{"compound": "amorphous In-Zn-O with In:Zn = 2:1", "system": "O atom (bonded to 4 In; 2.99 Å from the defect) at interstitial H (charge -1; as a hydroxyl; nearest metals In at 2.4 Å, In at 2.7 Å, In at 2.7 Å, In at 2.8 Å and Zn at 2.8 Å)", "method": "LAK on r2SCAN geometries", "remark": "such values missed their lab check; a learned potential made the glass; the structure isn't a minimum in HSE06; it may ionize in a larger cell; metals trap two of the electrons, and in HSE06 such forms are almost never as stable as charge +1", "nuclear quadrupole coupling constant C_Q of ¹⁷O [MHz]": -1.02}
{"compound": "a-In–Ga–Zn–O with cation ratio In:Ga:Zn = 4:1:1", "system": "O atom (bonded to 2 In, 1 Ga and 1 Zn; 3.03 Å from the defect) at an O vacancy holding two H (charge +2; as one H on metal and a hydroxyl; the missing O was bonded to 4 In; nearest metals In at 2.1 Å, In at 2.3 Å, In at 2.5 Å, In at 2.6 Å and Ga at 3.3 Å)", "method": "LAK on r2SCAN geometries", "remark": "such values missed their lab check; a learned potential made the glass; the sign means little, as η is near 1", "nuclear quadrupole coupling constant C_Q of ¹⁷O [MHz]": -3.35}
{"compound": "amorphous Ga-Zn-O with Ga:Zn = 1:1", "system": "O atom (bonded to 2 Ga and 1 Zn; 3.91 Å from the defect) at an O vacancy (charge +2; the missing O was bonded to 2 Ga and 2 Zn; nearest metals Ga at 1.9 Å, Zn at 2.2 Å, Zn at 2.3 Å, Ga at 3.3 Å and Zn at 3.6 Å)", "method": "r2SCAN meta-GGA", "remark": "such values missed their lab check; a learned potential made the glass; includes a lasting rearrangement of the glass", "nuclear quadrupole coupling constant C_Q of ¹⁷O [MHz]": 5.44, "asymmetry parameter of the nuclear quadrupole interaction": 0.47}
{"compound": "amorphous In-Ga-O with In:Ga = 1:5", "system": "O atom (bonded to 3 Ga; 2.36 Å from the defect) at an O vacancy holding two H (charge 0; as two H on metals; the missing O was bonded to 3 Ga; nearest metals Ga at 2.0 Å, Ga at 2.1 Å, Ga at 2.5 Å, Ga at 3.4 Å and In at 3.5 Å)", "method": "LAK on r2SCAN geometries", "remark": "such values missed their lab check; a learned potential made the glass", "nuclear quadrupole coupling constant C_Q of ¹⁷O [MHz]": 5.06}
{"compound": "amorphous In-Zn oxide (In:Zn = 5:1)", "system": "O atom (bonded to 4 In; 2.80 Å from the defect) at interstitial H (charge +1; as a hydroxyl; nearest metals Zn at 2.4 Å, In at 2.6 Å, In at 2.7 Å, In at 2.8 Å and Zn at 2.8 Å)", "method": "HSE06 on r2SCAN geometries", "remark": "such values missed their lab check; a learned potential made the glass", "nuclear quadrupole coupling constant C_Q of ¹⁷O [MHz]": 4.07}
{"compound": "amorphous Ga-Zn-O with Ga:Zn = 5:1", "system": "O atom (bonded to 3 Ga; 3.09 Å from the defect) at interstitial H (charge -1; as a hydroxyl; nearest metals Ga at 2.4 Å, Ga at 2.5 Å, Ga at 2.8 Å, Ga at 3.0 Å and Ga at 3.2 Å)", "method": "HSE06 on r2SCAN geometries", "remark": "such values missed their lab check; a learned potential made the glass; metals trap two of the electrons; includes a lasting rearrangement of the glass", "nuclear quadrupole coupling constant C_Q of ¹⁷O [MHz]": 6.63}
{"compound": "am-In2O3", "system": "O atom (bonded to 4 In; 2.85 Å from the defect) at interstitial H (charge -1; as H on metal; nearest metals In at 2.1 Å, In at 2.2 Å, In at 2.4 Å, In at 2.5 Å and In at 3.2 Å)", "method": "r2SCAN meta-GGA", "remark": "such values missed their lab check; a learned potential made the glass; usually not the lowest form at this charge; includes a lasting rearrangement of the glass", "nuclear quadrupole coupling constant C_Q of ¹⁷O [MHz]": 1.84, "asymmetry parameter of the nuclear quadrupole interaction": 0.65}
{"compound": "amorphous In-Ga-Zn oxide (In:Ga:Zn = 1:1:2)", "system": "O atom (bonded to 2 In and 2 Zn at 1.96 to 2.54 Å), defect-free, quenched sample 7", "method": "HSE06 on r2SCAN geometries", "remark": "such values missed their lab check; a learned potential made the glass", "nuclear quadrupole coupling constant C_Q of ¹⁷O [MHz]": 2.01}
{"compound": "amorphous In-Zn-O with In:Zn = 1:2", "system": "O atom (bonded to 2 In and 2 Zn; 3.39 Å from the defect) at an O vacancy (charge 0; the missing O was bonded to 2 In and 2 Zn; nearest metals Zn at 1.7 Å, In at 2.1 Å, In at 2.1 Å, Zn at 2.7 Å and Zn at 3.3 Å)", "method": "HSE06 on r2SCAN geometries", "remark": "such values missed their lab check; a learned potential made the glass; it may ionize in a larger cell", "nuclear quadrupole coupling constant C_Q of ¹⁷O [MHz]": 2.32}
{"compound": "a-In–Ga–Zn–O with cation ratio In:Ga:Zn = 1:4:1", "system": "O atom (bonded to 3 Ga and 1 Zn; 2.61 Å from the defect) at an O vacancy holding two H (charge +2; as one H on metal and a hydroxyl; the missing O was bonded to 1 In, 1 Ga and 2 Zn; nearest metals Zn at 1.9 Å, Zn at 2.0 Å, Ga at 2.2 Å, In at 2.4 Å and Ga at 3.5 Å)", "method": "r2SCAN meta-GGA", "remark": "such values missed their lab check; a learned potential made the glass; the structure isn't a minimum in HSE06", "nuclear quadrupole coupling constant C_Q of ¹⁷O [MHz]": -3.87, "asymmetry parameter of the nuclear quadrupole interaction": 0.66}
{"compound": "am-Ga2O3", "system": "O atom (bonded to 3 Ga; 3.85 Å from the defect) at interstitial H (charge +1; as a hydroxyl; nearest metals Ga at 2.3 Å, Ga at 2.6 Å, Ga at 2.7 Å, Ga at 2.7 Å and Ga at 2.9 Å)", "method": "r2SCAN meta-GGA", "remark": "such values missed their lab check; a learned potential made the glass", "nuclear quadrupole coupling constant C_Q of ¹⁷O [MHz]": 5.82, "asymmetry parameter of the nuclear quadrupole interaction": 0.31}
{"compound": "amorphous Ga-Zn-O with Ga:Zn = 1:5", "system": "O atom (bonded to 1 Ga and 3 Zn at 1.89 to 2.09 Å), quenched structure 4, no defects", "method": "HSE06 on r2SCAN geometries", "remark": "such values missed their lab check; a learned potential made the glass", "nuclear quadrupole coupling constant C_Q of ¹⁷O [MHz]": -0.95}
{"compound": "a-In–Ga–Zn–O with cation ratio In:Ga:Zn = 10:1:1", "system": "O atom (bonded to 2 In and 1 Zn; 1.42 Å from the defect) at interstitial H (charge +1; as a hydroxyl; nearest metals In at 2.5 Å, In at 2.6 Å, In at 2.6 Å, In at 2.7 Å and In at 3.2 Å)", "method": "LAK on r2SCAN geometries", "remark": "such values missed their lab check; a learned potential made the glass", "nuclear quadrupole coupling constant C_Q of ¹⁷O [MHz]": 5.10}
{"compound": "a-In–Ga–Zn–O with cation ratio In:Ga:Zn = 1:3:6", "system": "O atom (bonded to 4 Zn; 3.08 Å from the defect) at interstitial H (charge -1; as a hydroxyl; nearest metals Zn at 2.4 Å, Ga at 2.4 Å, Zn at 2.5 Å, Zn at 2.6 Å and Ga at 2.6 Å)", "method": "r2SCAN meta-GGA", "remark": "such values missed their lab check; a learned potential made the glass; metals trap two of the electrons, and in HSE06 such forms are almost never as stable as charge +1; includes a lasting rearrangement of the glass", "nuclear quadrupole coupling constant C_Q of ¹⁷O [MHz]": 3.92, "asymmetry parameter of the nuclear quadrupole interaction": 0.32}
{"compound": "a-In–Ga–Zn–O with cation ratio In:Ga:Zn = 3:2:1", "system": "O atom (bonded to 1 In, 1 Ga and 1 Zn at 1.83 to 2.04 Å), quenched structure 5, no defects", "method": "HSE06 on r2SCAN geometries", "remark": "such values missed their lab check; a learned potential made the glass", "nuclear quadrupole coupling constant C_Q of ¹⁷O [MHz]": 5.67}
{"compound": "amorphous InGaZnO4 of low density (5.53 g/cm³)", "system": "O atom (bonded to 2 In and 1 Ga; 3.38 Å from the defect) at an O vacancy holding two H (charge 0; as two H on metals; the missing O was bonded to 3 In and 1 Ga; nearest metals Ga at 1.9 Å, In at 2.3 Å, In at 2.4 Å, In at 2.8 Å and Zn at 3.3 Å)", "method": "HSE06 on r2SCAN geometries", "remark": "such values missed their lab check; a learned potential made the glass; includes a lasting rearrangement of the glass", "nuclear quadrupole coupling constant C_Q of ¹⁷O [MHz]": 5.27}
{"compound": "amorphous Ga-Zn oxide (Ga:Zn = 1:2)", "system": "O atom (bonded to 2 Ga and 2 Zn; 3.69 Å from the defect) at an O vacancy holding one H (charge -1; as H on metal; the missing O was bonded to 1 Ga and 2 Zn; nearest metals Zn at 1.4 Å, Ga at 1.6 Å, Zn at 2.3 Å, Zn at 3.2 Å and Zn at 3.3 Å)", "method": "LAK on r2SCAN geometries", "remark": "such values missed their lab check; a learned potential made the glass; metals trap two of the electrons, and in HSE06 such forms are almost never as stable as charge +1", "nuclear quadrupole coupling constant C_Q of ¹⁷O [MHz]": 2.12}
{"compound": "a-In–Ga–Zn–O with cation ratio In:Ga:Zn = 3:1:2", "system": "O atom (bonded to 2 In, 1 Ga and 1 Zn; 2.68 Å from the defect) at an O vacancy (charge 0; the missing O was bonded to 3 In and 1 Ga; nearest metals In at 1.5 Å, Ga at 1.8 Å, In at 2.3 Å, In at 2.4 Å and Zn at 3.0 Å)", "method": "LAK on r2SCAN geometries", "remark": "such values missed their lab check; a learned potential made the glass; it may ionize in a larger cell", "nuclear quadrupole coupling constant C_Q of ¹⁷O [MHz]": -4.14}
{"compound": "amorphous In-Zn-O with In:Zn = 1:5", "system": "O atom (bonded to 2 In and 2 Zn; 3.91 Å from the defect) at interstitial H (charge -1; as a hydroxyl; nearest metals Zn at 2.4 Å, Zn at 2.5 Å, Zn at 2.7 Å, Zn at 2.8 Å and In at 2.8 Å)", "method": "HSE06 on r2SCAN geometries", "remark": "such values missed their lab check; a learned potential made the glass; it may ionize in a larger cell; metals trap two of the electrons, and in HSE06 such forms are almost never as stable as charge +1; includes a lasting rearrangement of the glass", "nuclear quadrupole coupling constant C_Q of ¹⁷O [MHz]": 2.31}
{"compound": "a-In–Ga–Zn–O with cation ratio In:Ga:Zn = 4:2:3", "system": "O atom (neighbours Ga at 1.94 Å (which has 3 O), Zn at 2.03 Å (4 O), In at 2.19 Å (5 O), In at 2.25 Å (6 O); 3.37 Å from the defect) at an O vacancy holding one H (charge -1; as H on metal; the missing O was bonded to 1 In, 1 Ga and 2 Zn; nearest metals Zn at 1.6 Å, Ga at 1.7 Å, Zn at 2.0 Å, In at 2.6 Å and Zn at 3.2 Å)", "method": "LAK on r2SCAN geometries", "remark": "such values missed their lab check; a learned potential made the glass; it may ionize in a larger cell; metals trap two of the electrons, and in HSE06 such forms are almost never as stable as charge +1; the sign means little, as η is near 1", "nuclear quadrupole coupling constant C_Q of ¹⁷O [MHz]": 1.81, "asymmetry parameter of the nuclear quadrupole interaction": 0.88}
{"compound": "amorphous In-Ga-Zn oxide (In:Ga:Zn = 2:3:1)", "system": "O atom (bonded to 3 Ga at 1.83 to 1.96 Å), defect-free, quenched sample 3", "method": "r2SCAN meta-GGA", "remark": "such values missed their lab check; a learned potential made the glass", "nuclear quadrupole coupling constant C_Q of ¹⁷O [MHz]": 4.16, "asymmetry parameter of the nuclear quadrupole interaction": 0.46}
{"compound": "a-In–Ga–Zn–O with cation ratio In:Ga:Zn = 2:1:3", "system": "O atom (bonded to 3 In at 2.08 to 2.22 Å), quenched structure 5, no defects", "method": "HSE06 on r2SCAN geometries", "remark": "such values missed their lab check; a learned potential made the glass", "nuclear quadrupole coupling constant C_Q of ¹⁷O [MHz]": 3.83}
{"compound": "a-In–Ga–Zn–O with cation ratio In:Ga:Zn = 2:1:1", "system": "O atom (bonded to 2 In and 1 Ga at 1.81 to 2.18 Å), quenched structure 8, no defects", "method": "HSE06 on r2SCAN geometries", "remark": "such values missed their lab check; a learned potential made the glass", "nuclear quadrupole coupling constant C_Q of ¹⁷O [MHz]": 4.63}
{"compound": "a-In–Ga–Zn–O with cation ratio In:Ga:Zn = 1:2:1", "system": "O atom (bonded to 1 In and 2 Ga; 2.54 Å from the defect) at interstitial H (charge -1; as H on metal; nearest metals Ga at 1.6 Å, Ga at 2.7 Å, Ga at 2.9 Å, Zn at 3.2 Å and Zn at 3.4 Å)", "method": "r2SCAN meta-GGA", "remark": "such values missed their lab check; a learned potential made the glass; usually not the lowest form at this charge", "nuclear quadrupole coupling constant C_Q of ¹⁷O [MHz]": 5.26, "asymmetry parameter of the nuclear quadrupole interaction": 0.64}
{"compound": "a-In–Ga–Zn–O with cation ratio In:Ga:Zn = 3:1:1", "system": "O atom (bonded to 2 In and 2 Zn; 3.58 Å from the defect) at interstitial H (charge +1; as a hydroxyl; nearest metals In at 2.4 Å, Zn at 2.5 Å, Zn at 2.6 Å, In at 2.6 Å and In at 2.6 Å)", "method": "LAK on r2SCAN geometries", "remark": "such values missed their lab check; a learned potential made the glass", "nuclear quadrupole coupling constant C_Q of ¹⁷O [MHz]": -1.56}
{"compound": "amorphous In-Ga-O with In:Ga = 3:1", "system": "O atom (bonded to 3 In and 1 Ga; to 4 In without the defect; 3.63 Å from the defect) at interstitial H (charge -1; as a hydroxyl; nearest metals Ga at 2.4 Å, In at 2.4 Å, In at 2.5 Å, In at 2.7 Å and In at 3.5 Å)", "method": "r2SCAN meta-GGA", "remark": "such values missed their lab check; a learned potential made the glass; metals trap two of the electrons, and in HSE06 such forms are almost never as stable as charge +1; includes a lasting rearrangement of the glass", "nuclear quadrupole coupling constant C_Q of ¹⁷O [MHz]": 1.29, "asymmetry parameter of the nuclear quadrupole interaction": 0.33}
{"compound": "amorphous In-Zn oxide (In:Zn = 1:1)", "system": "O atom (bonded to 1 In and 3 Zn; 3.84 Å from the defect) at an O vacancy holding one H (charge +1; as H on metal; the missing O was bonded to 1 In and 3 Zn; nearest metals In at 1.8 Å, Zn at 2.1 Å, Zn at 2.3 Å, Zn at 3.1 Å and Zn at 3.3 Å)", "method": "HSE06 on r2SCAN geometries", "remark": "such values missed their lab check; a learned potential made the glass; includes a lasting rearrangement of the glass", "nuclear quadrupole coupling constant C_Q of ¹⁷O [MHz]": 3.03}
{"compound": "a-In–Ga–Zn–O with cation ratio In:Ga:Zn = 5:1:6", "system": "O atom (of a hydroxyl; neighbours In at 2.14 Å (which has 6 O), In at 2.40 Å (5 O); H at 0.988 Å; 0.99 Å from the defect) at an O vacancy holding two H (charge +2; as one H on metal and a hydroxyl; the missing O was bonded to 2 In and 1 Ga; nearest metals Ga at 1.8 Å, In at 2.3 Å, In at 2.4 Å, Zn at 3.4 Å and Zn at 3.7 Å)", "method": "HSE06 on r2SCAN geometries", "remark": "such values missed their lab check; a learned potential made the glass; the sign means little, as η is near 1", "nuclear quadrupole coupling constant C_Q of ¹⁷O [MHz]": 5.16, "asymmetry parameter of the nuclear quadrupole interaction": 0.79}
{"compound": "a-In–Ga–Zn–O with cation ratio In:Ga:Zn = 2:1:2", "system": "O atom (bonded to 3 In and 1 Zn; 3.41 Å from the defect) at interstitial H (charge +1; as a hydroxyl; nearest metals Zn at 2.5 Å, Zn at 2.5 Å, Ga at 2.5 Å, In at 2.7 Å and In at 3.2 Å)", "method": "LAK on r2SCAN geometries", "remark": "such values missed their lab check; a learned potential made the glass", "nuclear quadrupole coupling constant C_Q of ¹⁷O [MHz]": 2.22}
{"compound": "a-In–Ga–Zn–O with cation ratio In:Ga:Zn = 1:3:2", "system": "O atom (bonded to 1 Ga and 3 Zn; 2.87 Å from the defect) at interstitial H (charge -1; as a hydroxyl; nearest metals Ga at 2.4 Å, Zn at 2.5 Å, In at 2.6 Å, Zn at 2.8 Å and Zn at 2.8 Å)", "method": "HSE06 on r2SCAN geometries", "remark": "such values missed their lab check; a learned potential made the glass; metals trap two of the electrons, and in HSE06 such forms are almost never as stable as charge +1", "nuclear quadrupole coupling constant C_Q of ¹⁷O [MHz]": 2.40}
{"compound": "amorphous In-Ga-O with In:Ga = 2:1", "system": "O atom (bonded to 3 In and 1 Ga; 3.32 Å from the defect) at an O vacancy holding two H (charge +2; as one H on metal and a hydroxyl; the missing O was bonded to 2 In and 2 Ga; nearest metals Ga at 1.9 Å, In at 2.2 Å, In at 2.3 Å, Ga at 3.3 Å and Ga at 3.5 Å)", "method": "HSE06 on r2SCAN geometries", "remark": "such values missed their lab check; a learned potential made the glass; the sign means little, as η is near 1", "nuclear quadrupole coupling constant C_Q of ¹⁷O [MHz]": 1.98}
{"compound": "amorphous Ga-Zn-O with Ga:Zn = 2:1", "system": "O atom (bonded to 3 Ga and 1 Zn; 2.66 Å from the defect) at an O vacancy holding one H (charge +1; as H on metal; the missing O was bonded to 3 Ga; nearest metals Ga at 1.6 Å, Ga at 2.7 Å, Ga at 3.2 Å, Ga at 3.4 Å and Zn at 3.4 Å)", "method": "r2SCAN meta-GGA", "remark": "such values missed their lab check; a learned potential made the glass", "nuclear quadrupole coupling constant C_Q of ¹⁷O [MHz]": 3.07, "asymmetry parameter of the nuclear quadrupole interaction": 0.44}